Q: What does r2SCAN+rVV10 give for the (111) face of L12 TiNi3 (Pm-3m) (thickness t = 8.2 Å)?
A: The DOS near EF (about ±0.2 eV) is 0.925 states/eV per atom.

Task: estimate the DFT-PBE result for the (0001) face of hcp cobalt (thickness t = 14.1 Å).
Answer: DOS near EF (about ±0.2 eV) 0.907 states/eV per atom, DOS spin polarization near EF -66.42 % and maximum site-projected spin moment 1.745 μB

Task: estimate the DFT-PBEsol result for a (001) film of NbC (about 9 Å thick, with Hf for the outermost Nb).
Answer: DOS near EF (about ±0.2 eV) 0.274 states/eV per atom

Q: What does DFT (LDA) give for the (11-20) face of GeSi4C (P3m1) (thickness t = 7.2 Å)?
A: The DOS near EF (about ±0.2 eV) is 0.236 states/eV per atom.

Task: estimate the DFT-PBE result for the (100) surface of RuCoNiCu (I-4m2) (7.1 Å film).
Answer: DOS near EF (about ±0.2 eV) 1.599 states/eV per atom

Q: What does DFT-PBE give for a (110) thin film of IrCuAl2 (thickness ≈ 8 Å, Ga substituted for the outermost Al)?
A: The DOS near EF (about ±0.2 eV) is 0.447 states/eV per atom.

Q: What does DFT (LDA) give for FeCo2Ni (P4/mmm)?
A: The DOS near EF (about ±0.2 eV) is 1.206 states/eV per atom, the Fermi-surface average of vF is 2.745 10⁵ m/s, the DOS spin polarization near EF is -55.61 % and the maximum site-projected spin moment is 2.330 μB.

Task: estimate the DFT (LDA) result for CuSnO2 (P4mm).
Answer: DOS near EF (about ±0.2 eV) 0.375 states/eV per atom and Fermi-surface average of vF 3.770 10⁵ m/s